We ran r2SCAN+rVV10 on substitutional indium on the silicon site in langasite-type Sr3Fe3Si2NbO14 (1 in 6) (remark: not the ground state) and found that its M_tot per cell is 44 Bohr magnetons and its largest single-site spin moment (m_max) is 3.840 Bohr magnetons.
We ran r2SCAN on substitutional phosphorus on the oxygen site (site 4 of 4) in InLa3O6 (space group Cmc21) (1 in 24) and found that its M_tot per cell is 1 Bohr magnetons and its largest single-site spin moment (m_max) is 0.501 Bohr magnetons.
When substitutional beryllium on the silicon site in beta-Si3N4 (1 in 18) is calculated with PBEsol (remark: doubtful: the moment doesn't fit the electron count, so bands are partly filled on this k-mesh), the M_tot per cell is 1.009 Bohr magnetons and the largest single-site spin moment (m_max) is 0.299 Bohr magnetons.
We ran HSEsol on substitutional bismuth on the tellurium site (site 3 of 6) in Cd2MgTe3 (space group P3m1) (1 in 18) (remark: doubtful) and found that its M_tot per cell is 0.000 Bohr magnetons and its largest single-site spin moment (m_max) is 0.000 Bohr magnetons.